compound	space group	method	bulk elastic modulus [GPa]
NbBS	R-3m	r2SCAN+rVV10	83
La3CuAg3	Imm2	r2SCAN	53
Mg5CoO6	C2/m	r2SCAN+U	171
NiCoCrO4	P4122	r2SCAN+U	206
Nd4Cu2O7	C2/m	r2SCAN	126
Ca3YAu4	Im-3m	r2SCAN	67
Fe2GaO2(BO3)	Pbam	r2SCAN+U	177
Y3Mg3RhAu2	P-62m	r2SCAN	78
MgRh6Si4	P-6m2	r2SCAN	214
ScNi4P3	P4/mmm	r2SCAN	180
TiPdPt4	Cmmm	r2SCAN	244
LaYbS3	Cmcm	r2SCAN	73